compound	symmetry	system	functional	remark	result
baddeleyite-type hafnia	-	H at an interstitial site paired with an O vacancy defect, in its lowest form at each charge	DFT-r2SCAN	not checked against measurements	V$_{rel}$ (q = -1, E$_{F}$ = VBM) 1.6 Å3; relaxation volume at charge -1, Fermi level at the bottom of the conduction band 0.8 Å3; gradient of formation energy against tensile biaxial strain, (001) plane, charge -1, p-type limit (E$_{F}$ at VBM) -56 meV/%; formation energy strain slope, uniaxial tension ∥ [100], q = -1, E$_{F}$ − E$_{VBM}$ = 0 -76 meV/%
cubic carbon	Fd$\bar{3}$m	substitutional Mg paired with substitutional B, in its lowest form at each charge	DFT-r2SCAN	-	V$_{rel}$ (q = 0) 11.1 Å3; lower bound over defect orientations of the formation energy change per unit tensile biaxial strain in the (001) plane, defect charge 0 -600 meV/%; maximum dE_f/dε over defect orientations for biaxial tensile strain in the (001) plane, charge state 0 -533 meV/%; minimum ∂E$_{form}$/∂ε over orientations, uniaxial tension along [110] with lateral relaxation, charge state 0 -343 meV/%; dE_f/dε for uniaxial stress ∥ [110] (ε > 0 in tension, q = 0, max. over orientations) -250 meV/%
CuAu-I ordered In$_{0.5}$Ga$_{0.5}$As	-	As on the In site, an ordered alloy, in its lowest form at each charge	DFT-r2SCAN	not checked against measurements	V$_{rel}$ (q = +1, E$_{F}$ = VBM) -1.0 Å3; relaxation volume at charge +1, Fermi level at the bottom of the conduction band 14.4 Å3; gradient of formation energy against tensile biaxial strain, (001) plane, charge +1, p-type limit (E$_{F}$ at VBM) -30 meV/%; dE_f/dε under uniaxial stress ∥ [100] (tetragonal setting, tensile ε > 0, charge state +1, E$_{F}$ = E$_{VBM}$) -15 meV/%
bixbyite In2O3	Ia-3	interstitial F, in the lowest form on its migration path	DFT-PBEsol	not checked against measurements	V$_{rel}$ (q = -1, E$_{F}$ = VBM) 6.4 Å3; relaxation volume at charge -1, Fermi level at the bottom of the conduction band 1.1 Å3
trigonal Ni$_{2}$Al$_{3}$	P$\bar{3}$m1	off-center O on the Al site, the 1a Al site	DFT-r2SCAN	-	point-defect relaxation volume from a 180-site supercell calculation -0.2 Å3; shortest defect–Al distance 1.80 Å; O defect-atom offset from the site center, Δr 1.23 Å; Q$_{Bader}$(O), defect atom -1.32 e
diamond cubic silicon	-	substitutional Mg, in its lowest form at each charge	DFT-HSE06	the spin is unsure	V$_{rel}$ (q = +1, E$_{F}$ = VBM) 12.6 Å3; relaxation volume at charge +1, Fermi level at the bottom of the conduction band 9.7 Å3; gradient of formation energy against tensile biaxial strain, (001) plane, charge +1, p-type limit (E$_{F}$ at VBM) -97 meV/%; formation energy strain slope, uniaxial tension ∥ [110], q = +1, E$_{F}$ − E$_{VBM}$ = 0 -45 meV/%
β-gallium(III) oxide	C2/m	substitutional Se impurity at the O site, in its lowest form at each charge	DD-r2SCAN	not checked against measurements	V$_{rel}$ (q = +2, E$_{F}$ = VBM) 13.3 Å3; relaxation volume at charge +2, Fermi level at the bottom of the conduction band 27.7 Å3; gradient of formation energy against tensile biaxial strain, (001) plane, charge +2, p-type limit (E$_{F}$ at VBM) -126 meV/%; formation energy strain slope, uniaxial tension ∥ [100], q = +2, E$_{F}$ − E$_{VBM}$ = 0 21 meV/%
beta-silicon nitride	-	O at an interstitial site paired with Si on the N site, in its lowest form at each charge	DFT-HSE06	not checked against measurements	V$_{rel}$ (q = -3, E$_{F}$ = VBM) 10.2 Å3; relaxation volume at charge -3, Fermi level at the bottom of the conduction band 3.6 Å3; gradient of formation energy against tensile biaxial strain, (001) plane, charge -3, p-type limit (E$_{F}$ at VBM) -143 meV/%; minimum ∂E$_{form}$/∂ε over orientations, uniaxial tension along [100] with lateral relaxation, charge state -3, Fermi level at E$_{v}$ -240 meV/%; max. dE_f/dε over orientations (uniaxial stress ∥ [100], tensile ε > 0, q = -3, E$_{F}$ = E$_{VBM}$) 124 meV/%
hexagonal La2O3	P-3m1	N on O's site, in its lowest form at each charge	DFT-r2SCAN	not checked against measurements	V$_{rel}$ (q = 0) 3.4 Å3
4H-silicon carbide	-	Hf at an interstitial site, in the lowest form on its migration path	DFT-r2SCAN	a rival form or path lies close; not checked against measurements	V$_{rel}$ (q = +4, E$_{F}$ = VBM) 19.4 Å3; relaxation volume at charge +4, Fermi level at the bottom of the conduction band 20.9 Å3
BN	F-43m	Zn on B's site, in its lowest form at each charge	DFT-r2SCAN	not checked against measurements	V$_{rel}$ (q = -1, E$_{F}$ = VBM) 10.0 Å3; relaxation volume at charge -1, Fermi level at the bottom of the conduction band 9.4 Å3; gradient of formation energy against tensile biaxial strain, (001) plane, charge -1, p-type limit (E$_{F}$ at VBM) -383 meV/%; formation energy strain slope, uniaxial tension ∥ [110], q = -1, E$_{F}$ − E$_{VBM}$ = 0 -192 meV/%
sapphire (aluminum oxide)	-	Al vacancy defect, in its lowest form at each charge	HSEsol	not checked against measurements	V$_{rel}$ (q = -3, E$_{F}$ = VBM) 5.9 Å3; relaxation volume at charge -3, Fermi level at the bottom of the conduction band -17.9 Å3; gradient of formation energy against tensile biaxial strain, (001) plane, charge -3, p-type limit (E$_{F}$ at VBM) -340 meV/%; formation energy strain slope, uniaxial tension ∥ [100], q = -3, E$_{F}$ − E$_{VBM}$ = 0 -120 meV/%
3C-gallium phosphide	-	Ga vacancy defect paired with a substitutional O impurity at the P site, in its lowest form at each charge	DFT-HSE06	not checked against measurements	V$_{rel}$ (q = -2, E$_{F}$ = VBM) -24.5 Å3; relaxation volume at charge -2, Fermi level at the bottom of the conduction band -18.2 Å3; gradient of formation energy against tensile biaxial strain, (001) plane, charge -2, p-type limit (E$_{F}$ at VBM) 153 meV/%; minimum ∂E$_{form}$/∂ε over orientations, uniaxial tension along [110] with lateral relaxation, charge state -2, Fermi level at E$_{v}$ 48 meV/%; max. dE_f/dε over orientations (uniaxial stress ∥ [110], tensile ε > 0, q = -2, E$_{F}$ = E$_{VBM}$) 102 meV/%
wurtzite aluminum nitride	P6$_{3}$mc	N vacancy defect, in its lowest form at each charge	DFT-HSE06	not checked against measurements	V$_{rel}$ (q = +1, E$_{F}$ = VBM) -0.4 Å3; relaxation volume at charge +1, Fermi level at the bottom of the conduction band 6.6 Å3; gradient of formation energy against tensile biaxial strain, (001) plane, charge +1, p-type limit (E$_{F}$ at VBM) 103 meV/%; formation energy strain slope, uniaxial tension ∥ [100], q = +1, E$_{F}$ − E$_{VBM}$ = 0 36 meV/%
hexagonal cobalt	P6$_{3}$/mmc	migration of the N interstitial, ferromagnetic, at the highest saddle for diffusion in three dimensions, N next to 4 Co	RPBE	rough, from a coarse k-mesh	relaxation volume 8.5 Å3
zircon-type hafnium silicate	-	O vacancy defect paired with a substitutional P impurity at the Si site, in its lowest form at each charge	DFT-HSE06	not checked against measurements	V$_{rel}$ (q = -1, E$_{F}$ = VBM) 1.6 Å3; relaxation volume at charge -1, Fermi level at the bottom of the conduction band -2.3 Å3; gradient of formation energy against tensile biaxial strain, (001) plane, charge -1, p-type limit (E$_{F}$ at VBM) -5 meV/%; minimum ∂E$_{form}$/∂ε over orientations, uniaxial tension along [100] with lateral relaxation, charge state -1, Fermi level at E$_{v}$ -5 meV/%; max. dE_f/dε over orientations (uniaxial stress ∥ [100], tensile ε > 0, q = -1, E$_{F}$ = E$_{VBM}$) 1 meV/%
MnP-type nickel monosilicide	-	substitutional C impurity at the Si site	DFT-PBEsol	not checked against measurements	relaxation volume -5.4 Å3; slope of the defect formation energy versus biaxial strain in the (001) plane (tensile positive) 110 meV/%; strain coefficient of the formation energy for uniaxial stress along [100], tension positive 3 meV/%
α-quartz silica	-	substitutional Cr impurity at the Si site, in its lowest form at each charge	DD-r2SCAN	not checked against measurements	V$_{rel}$ (q = -1, E$_{F}$ = VBM) 16.8 Å3; relaxation volume at charge -1, Fermi level at the bottom of the conduction band -3.9 Å3
orthorhombic rhodium silicide	Pnma	O at an interstitial site, another low site, O next to 1 Si and 3 Rh, 1.20 Å from the nearest ideal Si site	DFT-r2SCAN	rough, from a coarse k-mesh	relaxation volume 11.6 Å3
TiSi2	Fddd	Ir on Ti's site, with a the shortest axis and c the longest	DFT-r2SCAN	-	point-defect relaxation volume from a 192-site supercell calculation -5.1 Å3; shortest defect–Si distance 2.54 Å; Q$_{Bader}$(Ir), defect atom -1.30 e
monoclinic zirconium dioxide	P2$_{1}$/c	O vacancy defect paired with a substitutional Ge impurity at the Zr site, in its lowest form at each charge	DFT-HSE06	not checked against measurements	V$_{rel}$ (q = -1, E$_{F}$ = VBM) 3.3 Å3; relaxation volume at charge -1, Fermi level at the bottom of the conduction band 3.9 Å3
rock-salt ZrN	Fm-3m	P on N's site next to a vacancy of N, in the lowest form on its migration path	RPBE	not checked against measurements	relaxation volume 12.5 Å3
cubic magnesium oxide	Fm$\bar{3}$m	H at an interstitial site paired with a substitutional Al impurity at the Mg site, in its lowest form at each charge	DFT-HSE06	the pair may not be bound; not checked against measurements	V$_{rel}$ (q = +2, E$_{F}$ = VBM) 2.8 Å3; relaxation volume at charge +2, Fermi level at the bottom of the conduction band 23.4 Å3; gradient of formation energy against tensile biaxial strain, (001) plane, charge +2, p-type limit (E$_{F}$ at VBM) -39 meV/%; minimum ∂E$_{form}$/∂ε over orientations, uniaxial tension along [110] with lateral relaxation, charge state +2, Fermi level at E$_{v}$ -41 meV/%; max. dE_f/dε over orientations (uniaxial stress ∥ [110], tensile ε > 0, q = +2, E$_{F}$ = E$_{VBM}$) 3 meV/%
orthorhombic disilicon dinitride oxide	Cmc2$_{1}$	H at an interstitial site, in its lowest form at each charge	DFT-HSE06	not checked against measurements	V$_{rel}$ (q = +1, E$_{F}$ = VBM) -3.3 Å3; relaxation volume at charge +1, Fermi level at the bottom of the conduction band 6.0 Å3; gradient of formation energy against tensile biaxial strain, (001) plane, charge +1, p-type limit (E$_{F}$ at VBM) 58 meV/%; formation energy strain slope, uniaxial tension ∥ [100], q = +1, E$_{F}$ − E$_{VBM}$ = 0 30 meV/%